{"formula": "PbBi2Se4", "sg": "R3m", "xc": "r2SCAN+rVV10", "total magnetic moment per atom [μ_B/atom]": 0.00}
{"formula": "A15 Nb3Os", "xc": "DFT-r2SCAN", "total magnetic moment per atom [μ_B/atom]": 0.00}
{"formula": "LiAuAs2I8", "sg": "P1", "xc": "DFT-r2SCAN", "total magnetic moment per atom [μ_B/atom]": 0.00}
{"formula": "tetragonal Hg1 Pb1 Si1 Te4", "sg": "I-4", "xc": "r2SCAN+rVV10", "total magnetic moment per atom [μ_B/atom]": 0.00}
{"formula": "orthorhombic B1 Be1 Ta1", "sg": "Imma", "xc": "DFT-r2SCAN", "total magnetic moment per atom [μ_B/atom]": 0.00}
{"formula": "triclinic Cl4 Eu1 Na1", "sg": "P-1", "xc": "r2SCAN+rVV10", "remark": "the magnetic order is undecided", "total magnetic moment per atom [μ_B/atom]": 1.00}
{"formula": "trigonal Au3 Na1 S2", "sg": "P-3m1", "xc": "r2SCAN+rVV10", "total magnetic moment per atom [μ_B/atom]": 0.00}
{"formula": "tetragonal Ge1 Hf1 Se1", "sg": "P4/nmm", "xc": "DFT-r2SCAN", "total magnetic moment per atom [μ_B/atom]": 0.00}